When AlHI2* → AlHI* + I* on D0₂₃-ZrAl3(110), Al-terminated is calculated with harmonic transition-state theory on rev-vdW-DF2 (remark: this method missed its lab check on barriers), the decadic logarithm of the forward rate coefficient in s⁻¹ at 200 °C is 10.7, the decadic logarithm of the forward rate coefficient in s⁻¹ at 300 °C is 11.0, the decadic logarithm of the forward rate coefficient in s⁻¹ at 400 °C is 11.2, the common logarithm of the rate constant of the back reaction in s⁻¹ per site, at 300 °C and unit coverages is 11.8 and the base-10 logarithm of the reactive sticking coefficient at 300 °C is 0.0. When an O atom (bonded to 4 In; 3.34 Å from the defect) at an O vacancy holding one H (charge -1; as H on metal; the missing O was bonded to 1 In, 2 Ga and 1 Zn; nearest metals Ga at 1.6 Å, Ga at 1.6 Å, Zn at 2.1 Å, In at 2.1 Å and In at 3.7 Å) in amorphous In-Ga-Zn oxide (In:Ga:Zn = 2:1:1) is calculated with r2SCAN meta-GGA (remark: not checked against measurements; a learned potential made the glass; it may ionize in a larger cell; metals trap two of the electrons, and in HSE06 such forms are almost never as stable as charge +1; without the cell's charged background, about 0.2 eV higher per unit of positive charge; with the core hole its sign may differ), the initial-state oxygen 1s core-electron binding energy minus its mean value in the film without defects is 0.23 eV and the O 1s binding energy shift in the initial-state approximation, relative to the same atom without the defect is 0.02 eV. When an O atom (bonded to 3 In and 1 Zn; 2.87 Å from the defect) at interstitial H (charge -1; as H on metal; nearest metals In at 1.9 Å, In at 2.0 Å, In at 2.8 Å, Zn at 3.0 Å and In at 3.2 Å) in a-In-Zn-O (cation ratio In:Zn = 5:1) is calculated with LAK on r2SCAN geometries (remark: such values missed their lab check; a learned potential made the glass; usually not the lowest form at this charge; includes a lasting rearrangement of the glass), the C_Q (e²qQ/h) of ¹⁷O is -1.40 MHz. We ran ωB97M-V//ωB97X-D3(BJ) on the product complex for the gas-phase abstraction reaction TiI4 + GeH3 → TiI3 + GeH3I (doublet state) (remark: not checked against measurements) and found that its enthalpy relative to the separated reactants at 298 K is -143.2 kJ mol⁻¹. When a Si atom occupying a Hf lattice site complexed with an O self-interstitial in ordered Hf0.5Zr0.5O2 (Pc) (polar orthorhombic phase, Hf and Zr in alternate (001) planes, charge -1, spin 1/2, about C1 symmetry, nucleus: Zr with 8 O at 2.13 to 2.45 Å, 2.29 Å from the atom with the most spin) is calculated with PBEsol on HSE06 geometries (remark: this charge is never the stable one; the isotropic part lacks core polarization), the axial hyperfine parameter b of ⁹¹Zr (defined by A∥ = a + 2b) is 0.47 MHz. When the fourth intermediate in the aqueous cleavage of the Ge-O bond of Ge(OH)3-OSiH3 (a cluster model of SiGe's oxide) by oxalic acid (3 further explicit waters, etchant at 1 mol/L, associative path; at this point: adduct) is calculated with B3LYP-D4/C-PCM, the Ge–O distance to the leaving group is 1.812 angstrom. When S diffusion into the Si-terminated CoSi2(111) surface (2.0 sulfur atoms nm⁻², surface to subsurface (depth ≤ 2.58 Å), most stable site in each region) is calculated with rev-vdW-DF2 + harmonic transition-state theory (remark: not checked against measurements; the thin clean slab is slightly more stable with its upper planes slid; a lower route may have been missed; the saddle leads to a state with a displaced host atom), the log₁₀[k(200 °C)/s⁻¹] is -34.3, the log₁₀[k(300 °C)/s⁻¹] is -26.2 and the log₁₀[k(400 °C)/s⁻¹] is -20.5. When an O atom (neighbours In at 2.04 Å (which has 5 O), In at 2.10 Å (6 O), In at 2.34 Å (4 O); 1.99 Å from the defect) at an O vacancy holding one H (charge -1; as H on metal; the missing O was bonded to 3 In and 1 Ga; nearest metals Ga at 2.0 Å, In at 2.3 Å, In at 2.3 Å, In at 2.4 Å and Ga at 2.8 Å) in a-In–Ga–Zn–O with cation ratio In:Ga:Zn = 2:3:1 is calculated with HSE06 on r2SCAN geometries (remark: such values missed their lab check; a learned potential made the glass; it may ionize in a larger cell; metals trap two of the electrons, and in HSE06 such forms are almost never as stable as charge +1; includes a lasting rearrangement of the glass), the C_Q (e²qQ/h) of ¹⁷O is -4.72 MHz and the η_Q is 0.43. When the reaction ZnEt2 → ZnEt* + Et* (dissociative adsorption) on clean (110) surface of InP (surface supercell of 1.47 nm²) is calculated with r2SCAN+rVV10, the net charge of the reacting In atom from Bader analysis of the transition state is 0.97 e, the net charge of the reacting P atom from Bader analysis of the transition state is -1.00 e, the net charge of the reacting Zn atom from Bader analysis of the transition state is 0.81 e and the net charge of the reacting C atom from Bader analysis of the transition state is -0.42 e. We ran HSE06 hybrid DFT on a Pt atom occupying a Si lattice site in zinc-blende SiC (spin-polarized, total moment 1 μB at charge state +1 and 2 μB at charge state 0) (remark: the spin is unsure; such barriers missed their lab check, and real ones can be far lower) and found that its ΔE_b for e⁻ capture (Marcus), initial charge state +1 is 0.44 eV and its hole capture barrier from Marcus theory (initial charge state 0) is 0.70 eV. We ran PBEsol on rescaled r2SCAN geometries on an unsupported (0001) film with a thickness of 1.86 nm, made of Ti (P63/mmc) (number of atomic layers N = 8) (remark: this method missed its lab check on elements' work functions) and found that its work function is 4.51 eV. When a Mg atom occupying a Ti lattice site complexed with a H interstitial in tetragonal SrTiO3 (I4/mcm) (charge 0, spin 1/2, about C1 symmetry, nucleus: O with 2 Ti at 1.95 to 1.98 Å and 3 Sr at 2.61 to 2.77 Å, 2.68 Å from the atom with the most spin) is calculated with HSE06 hybrid DFT (remark: this charge is never the stable one; some of the distortion may be the host's own), the ¹⁷O A-tensor eigenvalue of smallest magnitude is 0.26 MHz, the intermediate-magnitude principal value of the ¹⁷O hyperfine tensor is 0.50 MHz, the largest-magnitude principal value of the ¹⁷O hyperfine tensor is -26.9 MHz and the A_iso^core(¹⁷O) is 7.77 MHz. When an N atom (bonded to 2 H, and to Si of the surface) of intact adsorbed NH2 on H–Si(100)(2×1) with one Si–H bond per dimer atom (areal coverage of 0.85 per square nanometer) is calculated with PBEsol ΔSCF on r2SCAN+rVV10 geometries (remark: not checked against measurements; at best metastable, as a reacted form is lower; a bond of the surface opens), the N 1s binding energy shift relative to N bonded to 3 H in gas-phase NH3 is -2.49 eV. We ran r2SCAN+rVV10 on a (001)-oriented rock-salt MgO/ZnO superlattice (repeat unit of 2 then 1 cation planes, zero applied stress, space group I4/mmm, axes a ≤ b of the pseudocubic cell) (remark: this method missed its lab check) and found that its soft-mode frequency along the a axis is 356 1/cm, its frequency of the soft mode polarized along b is 356 1/cm, its ω_soft (E ∥ c) is 261 1/cm, its soft-mode fraction of the ionic dielectric tensor component ε_ion,aa is 0.83, its relative weight of the soft mode in the phonon part of the permittivity (E ∥ b) is 0.83 and its soft-mode dielectric strength normalised to the sum over all polar phonons (E ∥ c) is 0.36. We ran harmonic transition-state theory on optB88-vdW//rev-vdW-DF2 on the reaction Hf(NH)F* → Hf(NH)* + F* on Hf/N-terminated HfN(100) (remark: the same calculation in rev-vdW-DF2 missed its lab check on barriers) and found that its decadic logarithm of the forward rate coefficient in s⁻¹ at 200 °C is -2.0, its decadic logarithm of the forward rate coefficient in s⁻¹ at 300 °C is 0.7, its decadic logarithm of the forward rate coefficient in s⁻¹ at 400 °C is 2.5 and its common logarithm of the rate constant of the back reaction in s⁻¹ per site, at 300 °C and unit coverages is 6.7. When the reaction MoF6* → MoF5* + F* on Mo(110) precovered with 10.7 CO per nm² (1.12 nm² cell) is calculated with optB88-vdW//rev-vdW-DF2 (remark: the same calculation in rev-vdW-DF2 missed its lab check on clean surfaces' barriers; any barrier to entering the layer is left out), the transition-state level on the energy profile, with the gas-phase reactant as zero is -0.08 eV. When an ordered monolayer of the alcohol C18H38O (R-OH → RO* + H*, R = octadecyl, H* on a surface anion) on uncoated GaN(10-10) substrate (surface density 2.43 molecules per nm², 2 in each cell) is calculated with BEEF-vdW on rev-vdW-DF2 geometries (remark: this kind of calculation missed its lab check; such changes were mostly too negative), the work function change upon coating (vacuum level shift, no band bending) is -0.17 eV. When polar orthorhombic (Pca21) Hf0.25Zr0.75O2 with Al on 6.25% of the cation sites and compensating vacancies on 1.56% of the O sites (stress-free, one quasi-random Zr23Hf7Al2O63 cell) is calculated with r2SCAN+rVV10, the average AIM (Bader) charge of Al is 2.59 e, the average AIM (Bader) charge of Zr is 2.69 e, the average AIM (Bader) charge of Hf is 2.73 e and the average AIM (Bader) charge of O is -1.37 e. When an O atom (neighbours Ga at 1.85 Å (which has 4 O), Ga at 1.89 Å (4 O), Ga at 2.05 Å (5 O); 2.8 Å from the defect) at an O vacancy (charge +2; the missing O was bonded to 1 In and 2 Ga; nearest metals In at 2.1 Å, Ga at 2.2 Å, Ga at 2.4 Å, Ga at 3.0 Å and Ga at 3.7 Å) in a-In-Ga-O (cation ratio In:Ga = 1:2) (smeared by 1 eV, energy axis anchored to the peak position measured for ZnO) is calculated with r2SCAN with half a core hole (remark: such values missed their lab check; a learned potential made the glass; includes a lasting rearrangement of the glass), the O K-edge onset energy (σ = 0.25 Mb) is 532.27 eV, the centre of gravity of the oxygen K-edge X-ray absorption spectrum over 528–548 eV is 539.26 eV, the oxygen K-edge absorption peak energy (1st of 4 peaks) is 535.0 eV, the O K-edge NEXAFS peak energy (2nd peak out of 4) is 539.5 eV, the E_peak (O K-edge absorption, peak 3 of 4) is 541.6 eV and the oxygen K-edge absorption peak energy (4th of 4 peaks) is 546.0 eV. We ran HSE06 hybrid DFT on an Y atom occupying an Al lattice site in AlN (net charge +1, electron spin 1/2, roughly Cs local symmetry) and found that its net unpaired spin on all aluminum atoms combined is -0.01 electrons, its net unpaired spin on all nitrogen atoms combined is 0.95 electrons and its net unpaired spin on all yttrium atoms combined is 0.05 electrons. When a Se atom occupying an O lattice site in monoclinic HfO2 (charge -1, spin 1/2, on the O site with 3 Hf at a mean 2.08 Å, about C1 symmetry, nucleus: Hf with 7 O at 2.05 to 2.24 Å, 3.48 Å from the atom with the most spin) is calculated with DD-PBE0 on HSE06 geometries (remark: hardly checked against measurements for such a metal; the orbital term is left out, and may be large; the isotropic part lacks core polarization), the ¹⁷⁷Hf Fermi contact hyperfine interaction is 8.03 MHz and the ¹⁷⁷Hf anisotropic hyperfine parameter b (A∥ = a + 2b) is -0.34 MHz. When an Au atom occupying a Zr lattice site in baddeleyite (ZrO2) (charge +2, spin 1/2, about C1 symmetry, nucleus: O with 3 Zr at 2.07 to 2.13 Å, 2.66 Å from the atom with the most spin) is calculated with r2SCAN on HSE06 geometries (remark: in a test radical the isotropic part was over 25% off the all-electron value), the isotropic ¹⁷O HFCC is -13.4 MHz and the uniaxial hyperfine constant b of the oxygen-17 nucleus (A∥ = a + 2b) is -14.7 MHz. When a single Bi atom adsorbed at a close-packed step of W(110) is calculated with RPBE (remark: the same calculation in r2SCAN+rVV10 missed its lab check on barriers), the hop barrier on the terrace at the top of the step is 0.532 eV, the activation energy for adatom hopping along the foot of the step is 0.390 eV, the barrier for adatom descent by rolling over the step edge, from the upper-edge site is 0.634 eV and the Schwoebel barrier for hopping over the step edge (descent saddle less terrace saddle) is 0.342 eV. We ran BEEF-vdW on rev-vdW-DF2 geometries on an ordered monolayer of the amine C18H39N (R-NH2 → RNH2*, R = octadecyl) on pristine (110) surface of rutile GeO2 (surface density 3.74 molecules per nm², 2 in each cell) (remark: this kind of calculation missed its lab check; sensitive to the slab's thickness; such changes were mostly too negative) and found that its work function change upon coating (vacuum level shift, no band bending) is -3.23 eV.